First-principles data

tetragonal ordered Cd0.2Zn0.8S0.2Se0.8 (I-4m2, #119), neutral interstitial H atom (H_i), 30-atom supercell, elemental reference states by PBEsol => formation enthalpy 2.16 eV
cubic strontium magnesium nitride Sr6Mg2N (Fm-3m, #225), neutral Sr antisite on the Mg site (SrMg), 36-atom supercell, elemental reference states by PBEsol => formation enthalpy 0.65 eV
monoclinic ordered Mg0.4Zn0.6S0.8Se0.2 (Cm, #8), neutral Zn vacancy (VZn) (next to 4 S), 30-atom supercell, elemental reference states by SOGGA11 (remark: doubtful: it includes the strain energy of another functional's geometry) => formation enthalpy 4.12 eV
hexagonal intermetallic FeRhNi6 (P-6m2, #187), neutral Ni vacancy (VNi) (site 2 of 2), 24-atom supercell, elemental reference states by HSE06 (remark: doubtful: it includes the strain energy of another functional's geometry) => formation enthalpy 0.95 eV
hexagonal KMnCO3F (P-6c2, #188), neutral K vacancy (VK), 42-atom supercell, elemental reference states by TM (remark: not the ground state; doubtful: it includes the strain energy of another functional's geometry) => formation enthalpy 3.06 eV
Ir3Pt (P4/mmm), neutral Pt vacancy, 48-atom cell, Ir-rich by TM (remark: doubtful: it includes the strain energy of another functional's geometry) => formation enthalpy 2.07 eV
cubic intermetallic HfCrRuAl (F-43m, #216), neutral Hf antisite on the Ru site (HfRu), 32-atom supercell, elemental reference states by TM (remark: doubtful) => formation enthalpy 2.83 eV
rhombohedral ordered Sn0.0625Ge0.9375 (R3m, #160), neutral Ge vacancy (VGe) (site 2 of 15), Sn-rich environment, 48 atoms per supercell by PBEsol (remark: doubtful) => formation enthalpy 2.28 eV
monoclinic intermetallic Ti5Nb5Mo2 (C2/m, #12), neutral Ti vacancy (VTi) (next to 6 Mo, 6 Nb and 2 Ti), 36-atom supercell, elemental reference states by r2SCAN => formation enthalpy 3.04 eV
CdGeTeO6 (P312), neutral O vacancy, 27-atom cell, from the pure elements by LAK (remark: doubtful: it includes the strain energy of another functional's geometry) => formation enthalpy 3.28 eV
Pb4Sn2S3Se3 (Pmm2), neutral Pb vacancy (site 2 of 4), 24-atom cell, from the pure elements by HSE06 (remark: doubtful: it includes the strain energy of another functional's geometry) => formation enthalpy 1.68 eV
cubic intermetallic VMnFeCo (F-43m, #216), neutral Fe vacancy (Vac_Fe), 32-atom supercell, elemental reference states by r2SCAN (remark: doubtful) => formation enthalpy 3.10 eV